Computed values

hexagonal Co3Pd2 (P63/mmc, no. 194), In substitutional on Pd (InPd), 25% In; r2SCAN (remark: doubtful); unit cell dimension c: 21.08 Å